First-principles data

When the surface step CH3CNCH2* → CH3C* + CH2N* on aluminum/copper-terminated θ-CuAl2(101) is calculated with harmonic transition-state theory on r²SCAN+rVV10//rev-vdW-DF2 (remark: the same calculation in rev-vdW-DF2 missed its lab check on barriers; a lower minimum than the products' lies just after the saddle), the log10 of the reverse reaction rate per site in s⁻¹ at unit coverages and 300 °C is 3.3.